DFT results

MoPNSe3 (space group P1) by r²SCAN+rVV10 => atomic volume 21.6 A^3/atom
Y2Cr2C3 (space group C2/m) by r2SCAN meta-GGA => formation energy per atom -0.32 eV per atom
LaAgMgSe3 (space group Pnma) by r2SCAN meta-GGA => total magnetic moment per atom 0.00 μB/atom
AcFeSiH (space group P4/nmm), double counting: fixed, bands: pbesol, kelvin: 600 by PBEsol+DMFT at 600 K with a fixed double counting, paramagnetic => calculated paramagnetic-phase band gap from dynamical mean-field theory 0.0 eV, DMFT mass renormalization 1.80, γ_DMFT per f.u. 12.0 mJ/(mol K²), largest long-lived local moment of the paramagnet along a single axis from dynamical mean-field theory 0.90 μB, largest instantaneous local magnetic moment along one axis from DMFT 1.96 μB
Nb5VS8 (space group Pbam) by r2SCAN meta-GGA => total magnetic moment per atom 0.00 μB/atom
ZrVSbO7 (space group Cmce) by r²SCAN+rVV10 => formation energy per atom -2.49 eV per atom
Pd3InSi4 (space group R-3m) by r2SCAN meta-GGA => mass per unit volume 7.35 g/cm3, energy above the convex hull of competing phases 236 meV atom⁻¹, cohesive energy Ec 4.35 eV per atom, D(EF) 0.32 per eV per atom
rhombohedral Sb2Te3 (space group R-3m) by HSE06 with spin-orbit coupling => bandgap calculated using HSE06 with SOC 0.02 eV, E_inv (HSE06, negative for inverted bands) -0.02 eV
VCrCo2Si2 (space group P2_1/m) by r2SCAN meta-GGA => shear modulus 116 GPa, Young's modulus E 286 GPa
AgTaSb2S6 (space group P2_1/c) by r²SCAN+rVV10 => calculated band gap 0.74 eV
ZrMo2O5 (space group P1) by r2SCAN meta-GGA (remark: the magnetic order is undecided) => total magnetic moment per atom 0.01 μB/atom
NbVO4F2 (space group P6_3/mmc) by r²SCAN+rVV10 => formation energy per atom -2.72 eV per atom
LiFeSiO4 (space group C222_1) by r2SCAN meta-GGA => shear modulus 30 GPa, Young's modulus E 77 GPa
WAlCN (space group P6_3mc) by r2SCAN meta-GGA => B0 324 GPa
W2Al4Si (space group C2/m), (401) surface by r2SCAN meta-GGA => E_surf 2.16 J/m^2
Cu2HfRuS5 (space group P6_3/mmc) by r²SCAN+rVV10 => calculated band gap 0.00 eV
Cu3NiAl4Se8 (space group P-4), double counting: fixed, bands: pbesol, kelvin: 600 by PBEsol+DMFT at 600 K with a fixed double counting => DMFT magnetic-ion character of the band-edge states (lesser of the two edge values, 0 if there is no gap or a broad band defines it) 4 %
MnCoIr2 (space group P4/mmm) by r2SCAN meta-GGA => total magnetic moment per atom 0.11 μB/atom
Ti5Fe8Ge3 (space group Pm-3m) by r2SCAN meta-GGA => shear modulus 144 GPa, Young's modulus E 355 GPa
Mn2WGa (space group Fm-3m) by r²SCAN+rVV10 => total magnetic moment per atom 1.31 μB/atom
TiSeF8 (space group P2_1/c) by r²SCAN+rVV10 => atomic volume 12.9 A^3/atom
SrPrTc2O5N (space group C2) by r2SCAN meta-GGA => formation energy per atom -2.24 eV per atom
Nb2Cr4C3 (space group C2/m) by r2SCAN meta-GGA => atomic volume 10.9 A^3/atom
Be4SiN4 (space group P-43m), (221) surface by r2SCAN meta-GGA (remark: may be polar) => E_surf 2.19 J/m^2
Rb2BaI4 (space group I-42d) by diffusion Monte Carlo on cohesion (with LDA's fixed nodes) => E_coh (DMC) 3.22 eV per atom
Cu2Ge2O5 (space group P-1) by r2SCAN meta-GGA => total magnetic moment per atom 0.00 μB/atom
CuZrSbO5 (space group Cmc2_1) by r²SCAN+rVV10 => atomic volume 13.3 A^3/atom
V9InSn2 (space group P-3c1), (12-32) surface by DFT (PBEsol) => E_surf 2.08 J/m^2
Ag3ZnO2 (space group P-4m2) by r2SCAN meta-GGA => mass per unit volume 7.98 g/cm3, energy above the convex hull of competing phases 109 meV atom⁻¹, cohesive energy Ec 3.15 eV per atom, D(EF) 0.53 per eV per atom
Mg2Fe2Re2O9 (space group P-3c1) by r2SCAN meta-GGA => atomic volume 10.4 A^3/atom
NiGe6 (space group P2_1) by r2SCAN meta-GGA => total magnetic moment per atom 0.00 μB/atom
BaAg3P (space group P3) by r2SCAN meta-GGA => formation energy per atom -0.46 eV per atom